Crystal	Space group	Case	Method	Remark	Result
bixbyite diindium trioxide	Ia-3	C–H complex (C_O–H_i), charge 0, spin 1/2, about C1 symmetry, nucleus: O with 4 In at 2.15 to 2.24 Å, 2.94 Å from the atom with the most spin	r2SCAN on HSE06 geometries	this charge is never the stable one	¹⁷O quadrupole coupling constant -1.18 MHz; site spin magnetisation (Voronoi-cell integration) 0.090 electrons
gaseous TaEtCl4	-	name: tetrachloro(ethyl)tantalum	G0W0@ωB97X-D3(BJ)//ωB97X-D3(BJ)	not checked against measurements	binding energy of occupied level 1, counted from the highest, with levels of like energy grouped 10.5 eV; binding energy of occupied level 2, counted from the highest, with levels of like energy grouped 11.2 eV; binding energy of occupied level 3, counted from the highest, with levels of like energy grouped 11.6 eV; binding energy of occupied level 4, counted from the highest, with levels of like energy grouped 12.0 eV; binding energy of occupied level 5, counted from the highest, with levels of like energy grouped 12.1 eV; binding energy of occupied level 6, counted from the highest, with levels of like energy grouped 12.5 eV
CHCNH adsorbed on Pt(111)	-	-	optB88-vdW//rev-vdW-DF2	the same calculation in rev-vdW-DF2 missed its lab check	formation energy E_f with respect to gaseous CH4, NH3 and H2 2.79 eV
transition state for the gas-phase protolysis reaction BCl2OH + H2O → BCl(OH)2 + HCl	-	on the singlet surface	ωB97X-D3(BJ)	-	magnitude of the imaginary vibrational frequency 853 1/cm; q_Hirshfeld (first reactant fragment) -0.21 e